Simulation summary

r²SCAN + Landauer transport gives the fcc Ir Σ9 (221)[1-10] symmetrical tilt grain boundary containing B (interstitial, 1.13 solute atoms per nm²) (remark: this method missed its lab check on pure metals' clean boundaries; may not be converged) an added area-specific resistance vs. the undoped boundary of 0.019 fΩ m², a specific resistance (resistance × area) of 0.653 fΩ m², an average electron reflection coefficient of 56.1 % and a G/A (Landauer) of 0.8587 ×10¹⁵ S/m². r²SCAN + Landauer transport gives Ni segregated to the Σ3 (112)[1-10] coherent twin STGB in body-centred cubic Mo (substituting for Mo, 2.74 solute atoms per nm²) (remark: this method missed its lab check on pure metals' clean boundaries; may not be converged) an added area-specific resistance vs. the undoped boundary of 0.104 fΩ m², a specific resistance (resistance × area) of 0.765 fΩ m², an average electron reflection coefficient of 47.8 % and a G/A (Landauer) of 0.6255 ×10¹⁵ S/m².